Simulation summary

compound	space group	system	functional	calculated minimum direct band gap [eV]
Li4HgN2	R-3m	-	r²SCAN50	4.770
ordered GeS0.5Se0.25Te0.25	Cm, No. 8	external pressure of 0.5 GPa	WC	0.167